First-principles data

- HfMnAu4 (P4/mmm), at 8 GPa: LDA magnetic moment 0.7 μB/atom
- tetragonal Pd-Ag-Sn compound Pd₂AgSn (P4/mmm, No. 123): PET-OMat-S (machine-learned potential) elastic constant C11 114.3 GPa, elastic constant C12 116.0 GPa, elastic constant C13 101.2 GPa, elastic constant C33 149.0 GPa, elastic constant C44 33.21 GPa
- hexagonal Pd₂Ge (P-62m, No. 189), (0001) plane strained biaxially by +2%: SevenNet-l3i5 (machine-learned potential) volume 16 Å³/atom
- monoclinic AlTe (aluminum telluride) (C2/m, No. 12): r2SCAN density of states within about 0.4 eV of the Fermi level 0.403 states/eV per atom
- Rb2ZrClBr5 (I4mm): r2SCAN formation energy -2.0 eV/atom
- tetragonal ScAl₂N₃ (scandium aluminum nitride) (I-4m2, No. 119): LDA (remark: doubtful: it includes the strain energy of another functional's geometry) formation energy -1.7 eV/atom
- NaLi3Se2 (P-4m2), on the lattice of NaLi3Te2: PBEsol mean distance to the nearest neighbour 2.873 Å, mean distance from the Se site to its 8 nearest neighbours 2.895 Å
- monoclinic CO₂ (C2, No. 5): HSE06 computed smallest direct gap 10.11 eV